| compound | space group | theory | calculated band gap [eV] |
|---|---|---|---|
| GeSb2Se4 | R3m, no. 160 | HSE06 | 0.34 |